Computed values

crystal & case & method & remark & length of the hop over the barrier [Å] & largest net move of an atom of the glass in the hop over the barrier [Å] & barrier of that single hop from its shallower side (at coarser settings) [eV] & barrier of that single hop from its deeper side (at coarser settings) [eV] \\
\hline
glassy GeSe$_2$ & one CH4 molecule, at the limiting aperture of a single model cell, centered 1.84 Å from the closest atom of the undeformed glass, with a nearest contact of 2.52 Å from diffusant H to network Se & r²SCAN+rVV10 & a learned potential made the glass; the gas only turns or shifts at the saddle; the barrier is only a lower bound for its path; a lower path may be missing & 0.0 & 0.0 & 0.16 & 0.16 \\